Computed values

| Crystal | Space group | System | Theory | Workfunction [eV] |
|---|---|---|---|---|
| Mn2FeB2(101) surface | P4/mbm, no. 127 | 7.7 Å slab | BEEF-vdW | 4.5 |
| Sc2CoGa | - | (110) surface slab, ~9 Å thick, outermost Ga replaced by Cu | HSEsol | 3.6 |